Computed values

BaNi4Au8 (space group I4/mmm), neutral B interstitial, 26-atom cell / r²SCAN / maximum atomic displacement in the host lattice 0.488 Å
LaOs2B2 (space group Fddd), neutral interstitial Xe atom (Xe_i), 30-atom supercell / r²SCAN / maximum atomic displacement in the host lattice 1.291 Å
RuPt4Pd3 (space group I4/mmm), neutral C interstitial, 32-atom cell / r²SCAN / maximum atomic displacement in the host lattice 0.112 Å
LaNiSb2 (space group P4/nmm), neutral Sb self-interstitial (Sb_i), 32-atom supercell / r²SCAN / maximum atomic displacement in the host lattice 0.947 Å
Ta3Mo (space group P4/nmm), neutral Ta vacancy (next to 4 Mo and 10 Ta), 32-atom cell / r²SCAN / maximum atomic displacement in the host lattice 0.074 Å
half-Heusler MgCuSb (space group F-43m), neutral Cu self-interstitial (Cu_i), 24-atom supercell / r²SCAN / maximum atomic displacement in the host lattice 0.077 Å
AuSn3Te4 (space group R3m), neutral interstitial C atom (C_i), 32-atom supercell / r²SCAN / maximum atomic displacement in the host lattice 1.921 Å
NaGeBiTe3 (space group P3m1), neutral Bi interstitial, 24-atom cell / r²SCAN / maximum atomic displacement in the host lattice 2.295 Å
LiBa3Nb2O9 (space group P-3m1), neutral He interstitial, 30-atom cell / r²SCAN (remark: doubtful: the cells may differ in a second way, such as a distortion that only some of them made, so their differences needn't come from the stated change) / maximum atomic displacement in the host lattice 0.693 Å
Y2PdAg (space group P4/mmm), neutral Y self-interstitial (Y_i), 32-atom supercell / r²SCAN / maximum atomic displacement in the host lattice 1.353 Å
ordered InP0.8Sb0.2 (space group Cm), neutral Sb self-interstitial (Sb_i), 30-atom supercell / r²SCAN / maximum atomic displacement in the host lattice 2.587 Å
LaCuPdSb2 (space group P4/nmm), neutral interstitial B atom (B_i), 40-atom supercell / r²SCAN / maximum atomic displacement in the host lattice 0.339 Å
LaCr4Se8 (space group R-3m), neutral La self-interstitial (La_i), 26-atom supercell / GGA-PBEsol / maximum atomic displacement in the host lattice 0.100 Å
RbFeGaF6 (space group P312), neutral interstitial O atom (O_i), 27-atom supercell / r²SCAN / maximum atomic displacement in the host lattice 2.660 Å
Cs2YbCl4 (space group I4/mmm), neutral vacancy on the Cl sublattice (V_Cl) (next to 1 Yb), 35-atom supercell / GGA-PBEsol / maximum atomic displacement in the host lattice 0.106 Å
SrPdP (space group P-6m2), neutral Pd self-interstitial (Pd_i), 24-atom supercell / r²SCAN / maximum atomic displacement in the host lattice 0.322 Å
SrSnP2O8 (space group P-3), neutral interstitial Cu atom (Cu_i), 36-atom supercell / r²SCAN / maximum atomic displacement in the host lattice 0.162 Å
CsAgO (space group I4/mmm), neutral interstitial Cu atom (Cu_i), 36-atom supercell / r²SCAN / maximum atomic displacement in the host lattice 2.615 Å
W4Cr5 (space group I4/mmm), neutral interstitial O atom (O_i), 27-atom supercell / r²SCAN / maximum atomic displacement in the host lattice 0.196 Å
Sc4ZrCu (space group P4/mmm), neutral Cu self-interstitial (Cu_i), 24-atom supercell / r²SCAN / maximum atomic displacement in the host lattice 0.749 Å
Nb8Pd (space group I4/mmm), neutral vacancy on the Nb sublattice (V_Nb) (14-fold site), 27-atom supercell / r²SCAN / maximum atomic displacement in the host lattice 0.147 Å
Ba3TaSn2O9 (space group P4/mmm), neutral Ba self-interstitial (Ba_i), 30-atom supercell / r²SCAN / maximum atomic displacement in the host lattice 0.633 Å
ordered Mg0.5Cd0.5In2O4 (space group C2/m), neutral O self-interstitial (O_i), 28-atom supercell / r²SCAN / maximum atomic displacement in the host lattice 0.748 Å
Ca2AlNbO6 (space group P21/c), neutral O interstitial, 40-atom cell / r²SCAN / maximum atomic displacement in the host lattice 0.889 Å